{"formula": "monoclinic Sn3Ge4SeTe6", "sg": "Cm", "case": "biaxially strained by -1% in the (001) plane", "xc": "GGA-PBEsol", "cell volume per atom [Å³/atom]": 27.4}
{"formula": "trigonal ordered Ga0.5Al0.5As", "sg": "P3m1", "case": "at p = 1 GPa", "xc": "GGA-PBE", "hole eff. mass (directional harmonic avg.) [mₑ]": 0.156}